Computed values

At the r2SCAN level, K6SrI8 (space group Fm-3m) shows a r2SCAN electronic dielectric constant of 2.69.
According to r2SCAN+rVV10, B10 C10 Cu4 I5 Li1 N10 (space group P1) has a volume of 14.0 Å³ per atom.
At the r2SCAN+U level, Mn1 O4 V1 (space group P-1) shows a maximum local magnetic moment of 3.28 Bohr magnetons, a spontaneous magnetization of 0.00 T and a ferromagnetic stabilization energy relative to the lowest competing magnetic order of -26 meV per magnetic atom.
According to perturbation theory (r2SCAN), I-Cu2WSe4 (temperature: 900, bands: hse06, carriers: electrons, doping: 19) has an optical dielectric constant (AMSET input) of 7.3.
At the HSE06 with spin-orbit coupling level, AgAsSe2 (space group R-3) shows a HSE06 direct–fundamental gap difference including SOC of 0.14 eV and a SOC-induced band gap narrowing (HSE06) of 0.05 eV.
At the r2SCAN+rVV10 level, α-ZnAl2S4 shows a modulus of elasticity in shear of 51 GPa and a modulus of elasticity in tension of 130 GPa.
At the r2SCAN level, B1 Ga7 N8 (space group Cm) shows a volumetric mass density of 5.98 g/cm³, a formation energy with respect to competing phases of 136 meV per atom and an atomization energy per atom of 4.63 eV atom⁻¹.
According to r2SCAN, LiMgAlO3 (space group Imm2) (temperature: 300) has a r2SCAN Boltzmann-transport lattice thermal conductivity κl along the best-conducting direction at 300 K of 28.97 W/m-K, a direction-averaged phonon thermal conductivity of the isotopically pure crystal at 300 K from the Boltzmann transport equation with r2SCAN of 23.51 W/m-K, a 4ph scattering rate Γ_4ph normalised by the total rate for heat-carrying modes at 300 K (BTE with r2SCAN force constants) of 9.0 %, a mean free path above which phonons carry half of the heat at 300 K (Boltzmann transport, r²SCAN) of 47.3 nm, a lattice thermal conductivity along the a axis at 300 K from the Boltzmann transport equation with r2SCAN of 28.97 W/m-K and a lattice thermal conductivity along the b axis at 300 K (BTE, r2SCAN) of 23.52 W/m-K.